ScMg₃AlO₆ (R3m) was studied in rigid-ion Morse (force field), where its lowest optical phonon at the zone centre (negative if imaginary) equals 70.34 cm⁻¹. Within PET-OMat-S (machine-learned potential), Hf₂ZrCo₄Ge₂Si₂ (Immm) is found to have a lowest optical phonon at the zone centre (negative if imaginary) of 64.86 cm⁻¹. AmBr₂ (P2₁/c) was studied in r²SCAN, where its lowest optical phonon at the zone centre (negative if imaginary) equals 38.84 cm⁻¹. C₂F₆Hg₂O₆S₂ (P1̄) was studied in HSE06+D3(BJ), where its lowest optical phonon at the zone centre (negative if imaginary) equals 35.21 cm⁻¹. Mg₂AlO₄ (I4/mmm) was studied in SevenNet-l3i5 (machine-learned potential), where its lowest optical phonon at the zone centre (negative if imaginary) equals -186.7 cm⁻¹. Li₃MgRe₂Pd₁₈ (I4mm) was studied in SevenNet-0 (machine-learned potential), where its lowest optical phonon at the zone centre (negative if imaginary) equals -31.47 cm⁻¹. SiNiGe (Pnma) was studied in PET-OMat-S (machine-learned potential), where its lowest optical phonon at the zone centre (negative if imaginary) equals 80.48 cm⁻¹. CdSn₄Se₅ (I4/mmm) was studied in r²SCAN, where its lowest optical phonon at the zone centre (negative if imaginary) equals -53.01 cm⁻¹. oxammite (C₂H₁₀N₂O₅) was studied in r2SCAN+D3(BJ), where its lowest optical phonon at the zone centre (negative if imaginary) equals 68.40 cm⁻¹. Within PBEsol, BaIn₂ (P6/mmm) is found to have a lowest optical phonon at the zone centre (negative if imaginary) of 26.26 cm⁻¹. Within PET-OMat-S (machine-learned potential), SrSiVSbO₈ (P3) is found to have a lowest optical phonon at the zone centre (negative if imaginary) of 32.17 cm⁻¹. InAs (P6₃mc) (on the lattice of InSb) was studied in PBEsol, where its lowest optical phonon at the zone centre (negative if imaginary) equals 46.31 cm⁻¹.